| compound | symmetry | case | functional | remark | result | observed |
|---|---|---|---|---|---|---|
| BiSeI | Pnma | on the r2SCAN+rVV10 structure | G₀W₀@r2SCAN | - | theoretical band gap 2.33 eV | optical gap = 1.3 eV (light polarised E parallel to c) |
| cubic strontium fluoride | Fm-3m, No. 225 | - | PET-MAD, harmonic, on a structure that the potential relaxed and DFT didn't | without LO-TO splitting | highest zone-center phonon 285 cm⁻¹ | highest zone-centre phonon = 383 cm⁻¹ (fluorite, 300 K) |